Simulation summary

Al3GaFe4 (space group Pmmm, No. 47), neutral iron vacancy, 1a site (0, 0, 0), Fe-rich conditions | DFT-r2SCAN | energy of formation with atoms fixed at their unrelaxed positions 1.15 eV | change in total magnetization 2.7 μB
Ta3S5(100) slab (space group P1, No. 1), outermost layer S, subsurface TaS, S, S, Ta and TaS | DFT-r2SCAN | work function φ 4.85 eV